According to r2SCAN on HSE06 geometries, the O–N complex (O_{i}–N_{i}) in diamond cubic elemental silicon (charge 0, spin 1/2, about Cs symmetry, nucleus: Si with 4 Si at 2.36 to 2.43 Å, 5.63 Å from the atom with the most spin) (remark: this charge is never the stable one) has a net spin on the atom (in its Voronoi cell) of 0.056 electrons.

At the r2SCAN on HSE06 geometries level, the F–C complex (F_{O}–C_{O}) in beta-gallia (space group C2/m, #12) (charge 0, spin 1/2, on the O site with 3 Ga at a mean 1.91 Å and the O site with 3 Ga at a mean 1.87 Å, about C1 symmetry, nucleus: C with 3 Ga at 1.87 to 1.89 Å, part of the defect and with the most spin) (remark: this charge is never the stable one) shows a net spin on the atom (in its Voronoi cell) of 0.818 electrons.

According to r2SCAN on HSE06 geometries, a La atom occupying a Zr lattice site (La_{Zr}) in ordered Hf0.5Zr0.5O2 (space group Pc, #7) (polar orthorhombic phase, Hf and Zr in alternate (001) planes, charge +2, spin 3/2, about C1 symmetry, nucleus: Hf with 7 O at 2.02 to 2.32 Å, 5.11 Å from the atom with the most spin) (remark: a lower, rearranged state exists; the ground state is unsure; the defect's images may have set the spin's place) has a net spin on the atom (in its Voronoi cell) of -0.011 electrons.

At the r2SCAN on HSE06 geometries level, the vacancy–C complex (V_{N}–C_{N}) in beta-trisilicon tetranitride (space group P63/m, #176) (charge +1, spin 1/2, on the N site with 3 Si at a mean 1.74 Å and the N site with 3 Si at a mean 1.74 Å, about C1 symmetry, nucleus: Si with 4 N at 1.72 to 1.75 Å, 4.47 Å from the atom with the most spin) (remark: this charge is never the stable one) shows a net spin on the atom (in its Voronoi cell) of 0.003 electrons.

According to PBEsol on HSE06 geometries, a N vacancy (V_{N}) in sinoite (disilicon dinitride oxide) (charge -2, spin 1/2, about C1 symmetry, nucleus: Si with 1 O at 1.64 Å and 3 N at 1.68 to 1.75 Å, 3.24 Å from the atom with the most spin) has a net spin on the atom (in its Voronoi cell) of 0.019 electrons.

At the DD-PBE0 on HSE06 geometries level, an O vacancy (V_{O}) in hexagonal lanthanum(III) oxide (space group P-3m1, #164) (charge -2, spin 1, on the O site with 4 La at a mean 2.39 Å, about C3v symmetry, nucleus: La with 7 O at 2.36 to 2.78 Å, 5.43 Å from the atom with the most spin, mean of 3 alike) shows a net spin on the atom (in its Voronoi cell) of 0.032 electrons.

According to r2SCAN on HSE06 geometries, the O–vacancy complex (O_{i}–V_{Si}) in 4H-carborundum (4H polytype, charge -1, spin 1/2, on the hexagonal site of Si, about Cs symmetry, nucleus: C with 4 Si at 1.87 to 1.89 Å, 2.87 Å from the atom with the most spin, mean of 2 alike) has a net spin on the atom (in its Voronoi cell) of 0.033 electrons.

At the HSE06 hybrid DFT level, interstitial Cu in zinc-blende SiGe (space group F-43m) (an ordered alloy, charge 0, spin 1/2, about Td symmetry, nucleus: Si with 4 Ge at 2.40 Å, 9.9 Å from the atom with the most spin, mean of 12 alike) (remark: probably depends on the cell's size) shows a net spin on the atom (in its Voronoi cell) of 0.006 electrons and a net p spin on the atom (in its PAW sphere) of 0.001 electrons.

According to HSE06 hybrid DFT, a Sn vacancy (V_{Sn}) in cassiterite (tin(IV) oxide) (charge -3, spin 1/2, about C1 symmetry, nucleus: Sn with 6 O at 1.96 to 2.11 Å, 3.84 Å from the atom with the most spin) has a net spin on the atom (in its Voronoi cell) of 0.000 electrons.

At the DD-PBE0 on HSE06 geometries level, a Si vacancy (V_{Si}) in quartz (silicon(IV) oxide) (space group P3221, #154) (charge -1, spin 1/2, about C1 symmetry, nucleus: Si with 4 O at 1.61 to 1.64 Å, 1.64 Å from the atom with the most spin) (remark: this charge is never the stable one) shows a net spin on the atom (in its Voronoi cell) of 0.001 electrons.

According to PBEsol on HSE06 geometries, a vacancy of Ge in diamond-cubic Ge (space group Fd-3m) (at the measured lattice, charge -1, spin 1/2, about Cs symmetry, nucleus: Ge with 3 Ge at 2.48 to 2.57 Å, 3.49 Å from the atom with the most spin, mean of 2 alike) (remark: probably depends on the cell's size; sensitive to the k-mesh) has a net spin on the atom (in its Voronoi cell) of 0.031 electrons.

At the DD-PBE0 on HSE06 geometries level, the Ru interstitial (Ru_{i}) in monoclinic hafnium dioxide (space group P21/c, #14) (charge +2, spin 1, about Ci symmetry, nucleus: Hf with 7 O at 2.04 to 2.21 Å, 2.97 Å from the atom with the most spin, mean of 2 alike) (remark: the ground state is unsure) shows a net spin on the atom (in its Voronoi cell) of -0.001 electrons.